First-principles data

Task: estimate the r2SCAN+rVV10 result for rhombohedral Ba₂La₂Zn₁₃ [R3̄m].
Answer: shear modulus 25 GPa and Young's modulus E 65 GPa

Task: estimate the r2SCAN+D4 result for monoclinic Al₂Te₃ [P2₁/c].
Answer: theoretical minimum vertical gap between the valence and conduction bands 2.34 eV
When Al2Te3 (hexagonal, P63mc) is measured, the band gap is 2.3 eV.